First-principles data

Q: What does r2SCAN give for LaNaO₈W₂ (I4̄, no. 82)?
A: The average Bader volume per Na atom is 8.6 Å³, the average Bader volume per La atom is 17.8 Å³, the average Bader volume per W atom is 10.2 Å³ and the average Bader volume per O atom is 14.9 Å³.